DFT results

rock-salt BaO, +2.4% biaxial strain parallel to (001), zero out-of-plane strain / HSE06 hybrid DFT / calculated minimum direct band gap 3.275 eV; vs experiment: unstrained BaO (NaCl type, Fm-3m): smallest direct gap 3.98 eV (single crystal, 2 K, direct gap at X point)
orthorhombic Al₂B₄N₃P₃ in #21, [100] axis strained by +3%, remaining dimensions unchanged / MN12-SX / calculated VBM–CBM gap 1.1 eV